First-principles data

r2SCAN on r2SCAN+rVV10 geometries gives a surface In atom (bonded to 5 O; 1.5 Å below the adsorbate-free surface's top heavy atom) beside the adsorbed product of the step O-ZnEt* + H2O → O-Zn(OH)* + C2H6 (earlier: ZnEt2 binds at O-H and loses Et as C2H6) on bixbyite-phase In2O3(111) after hydroxylation, with 3.4 OH/nm² in bridging positions (coverage 0.56 per nm²) (remark: the product may have lower forms) an In Bader charge (ground state) of 1.88 e and a final-state partial charge on In from Bader analysis, including the charge of the core hole of 2.28 e.